Calculated properties

We ran PBE0-D3(BJ)//ωB97X-D3(BJ) on the gas-phase ion-pair formation e⁻ + GaClBr2 → GaClBr⁺ + Br⁻ + e⁻ (remark: not checked against measurements) and found that its minimum energy thermochemically required for the reaction at 0 K is 8.23 eV. When a surface Ni atom (bonded to 4 Si, and to Cl and Mo of the adsorbate; 0.4 Å above the adsorbate-free surface's top heavy atom) beside intact adsorbed MoO2Cl2 on bare NiSi(010), in the setting Pnma, whose b is the shortest axis (coverage 0.89 per nm²) is calculated with r2SCAN+rVV10 (remark: the thin slab distorts; the surface is metastable, as it has a lower form), the shortest Ni–Si bond is 2.25 angstrom, the Ni-Si bond length (max) is 2.40 angstrom, the nickel–chlorine bond distance to the adsorbate is 2.29 angstrom and the nickel–molybdenum bond distance to the adsorbate is 2.62 angstrom. When Li–O2CH bond cleavage in gas-phase Li(O2CH) is calculated with ωB97M-V//ωB97X-D3(BJ) (remark: not checked against measurements), the BDE at 0 K is 5.39 eV. When the gas-phase ion-pair formation e⁻ + TeH(NHMe) → Te(NHMe)⁺ + H⁻ + e⁻ is calculated with ωB97M-V//ωB97X-D3(BJ) (remark: not checked against measurements; a ground state's spin is unsure; spin-contaminated), the minimum energy thermochemically required for the reaction at 0 K is 9.55 eV. We ran PBEsol on rutile TiO2 with 2 Al for Ti and 1 O vacancy in 8 formula units (lowest arrangement found, (101) film strained 50% of the way to the lattice of RuO2, space group P1) (remark: not checked against measurements) and found that its frequency of the lowest optical mode at Γ in the 23-atom cell without LO-TO splitting is 92 1/cm and its highest optical phonon frequency at q = 0 (23-atom cell, no non-analytical correction) is 853 1/cm. When the initial uptake of MoO2Cl2 with no inhibitor on Si(110), with one H on each top Si atom versus amorphous HfO2 with 6.7 OH per nm² (precursor at 10 Pa) is calculated with transition-state theory on HSE06-D3(BJ)//r2SCAN+rVV10 (no better than guessing on published processes) (remark: r2SCAN+rVV10 missed its lab check on sticking probabilities; first steps on ideal surfaces, not a film's selectivity; one patch of a glass that a learned potential made; this approach missed its lab check on selectivity; uptake on H-terminated Si(110) is rough), the log10 of the uptake rate on H-terminated Si(110) over that on HfO2 (250 °C) is -7.5, the log10 of the uptake rate on H-terminated Si(110) over that on HfO2 (400 °C) is -6.8 and the log10 of the uptake rate on H-terminated Si(110) over that on HfO2 (550 °C) is -6.3. We ran LAK with a full core hole on r2SCAN geometries on an O atom (neighbours Zn at 1.90 Å (which has 3 O), Zn at 1.98 Å (4 O), Zn at 2.00 Å (4 O), In at 2.24 Å (6 O); 2.55 Å from the defect) at an O vacancy (charge +2; the missing O was bonded to 2 In and 2 Zn; nearest metals Zn at 2.1 Å, In at 2.1 Å, In at 2.5 Å, Zn at 2.7 Å and Zn at 3.3 Å) in In-Ga-Zn oxide (amorphous, 1:1:2 metal atomic ratio) (remark: such values missed their lab check; a learned potential made the glass) and found that its O K-edge absorption onset shift relative to the same atom without the defect is -0.25 eV and its centre-of-gravity shift of the O K-edge absorption spectrum with respect to the same atom in the defect-free cell is -0.07 eV. When the prereactive complex in the gas-phase abstraction reaction of ScCl3 with SiH3 forming ScCl2 and SiH3Cl (doublet) is calculated with ωB97X-D3(BJ), the entropy change from the isolated reactants at 298 K and 1 bar is -106.6 J/(mol K), the scandium–silicon interatomic distance for the additional bond joining the reactants is 2.87 angstrom, the Sc–Si Mayer BO (additional inter-reactant bond) is 0.41, the net charge of the first reactant fragment from Hirshfeld population analysis is -0.21 e and the sum of atomic spin populations over the first reactant is 0.35.